Calculated properties

At the PBEsol on r2SCAN+rVV10 geometries level, Ruddlesden-Popper Ba3Zr2O7 (stress-free, space group I4/mmm, the ideal Ruddlesden-Popper cell's axes a ≤ b) (remark: not checked against measurements; functionals give different space groups) shows an average a-axis dynamical effective charge of oxygen of -2.83 e, a site-averaged b-axis Born effective charge of oxygen of -2.83 e and a Born effective charge along c averaged over all O ions of -2.83 e. According to HISS, an O vacancy with added 2 H near the interface of amorphous SiO2 on amorphous InGaZnO4 (0.3 Å into the amorphous SiO2 from interface 1) (remark: one site in one model; the passivant doesn't stay bonded at the defect; its depth differs with its charge; the same calculation in HSE06 missed its lab check) has a defect level (+4/+2) above E$_V$ of a-InGaZnO$_4$ of 2.04 eV.